Computed values

Calculations on an individual W ad-atom on W(110) whose topmost layer has one in four atoms replaced by Pd with r2SCAN+rVV10 (remark: the added element's arrangement is assumed) yield a ΔEex (exchange with a surface atom) of -2.324 eV. With r2SCAN+rVV10, we obtain for a Ta monomer on Cu(100) (remark: functionals disagree on its spin) a ΔEex (exchange with a surface atom) of -1.466 eV. Calculations on a single Cu adatom on Mo(110) with Ge in a quarter of its top layer with r2SCAN+rVV10 (remark: the added element's arrangement is assumed) yield a ΔEex (exchange with a surface atom) of -0.086 eV. With RPBE, we obtain for an isolated Mo adatom on Co(0001) with 25% Al in the top layer (remark: the added element's arrangement is assumed) a ΔEex (exchange with a surface atom) of -0.059 eV. Calculations on an isolated Ru adatom on Ta(110) with 25% Sn in the top layer with r2SCAN+rVV10 (remark: the added element's arrangement is assumed) yield a ΔEex (exchange with a surface atom) of -1.100 eV. Calculations on an Al monomer on Au(111) with r2SCAN+rVV10 yield a ΔEex (exchange with a surface atom) of -0.498 eV. With PBEsol, we obtain for a single Ru adatom on Rh(111) covered by one pseudomorphic Co layer (remark: it's partly embedded in the top layer; functionals disagree on its spin; the added element's arrangement is assumed) a ΔEex (exchange with a surface atom) of -0.248 eV.